Computed values

## Sr$_2$Cu$_3$O$_4$I$_2$ (I4/mmm)
MACE-MPA-0 (machine-learned potential) results
ΔH$_f$: -1.45 eV atom⁻¹

## Zr2Fe (I4/mcm)
PET-OMat-S (machine-learned potential) results
ΔH$_f$: -0.14 eV atom⁻¹

## WMoSe4 (P-6m2)
PBEsol+D3(BJ) results
ΔH$_f$: -0.65 eV atom⁻¹

## CaGaAlTe$_4$ (I222)
GGA-PBE results
ΔH$_f$: -0.71 eV atom⁻¹

## Hg$_6$SeS$_2$Te$_3$ (P31m)
r2SCAN meta-GGA results
ΔH$_f$: -0.18 eV atom⁻¹

## Cu$_5$NiSn$_2$ (Pmm2)
MACE-MPA-0 (machine-learned potential) results
ΔH$_f$: -0.03 eV atom⁻¹

## CaCdGeSe$_3$ (P-6)
GGA-PBE results
ΔH$_f$: -0.65 eV atom⁻¹

## ordered Cd$_{0.8}$Zn$_{0.2}$O (R-3m)
GGA-PBE results
remark: doubtful: it includes the strain energy of another functional's geometry
ΔH$_f$: -1.03 eV atom⁻¹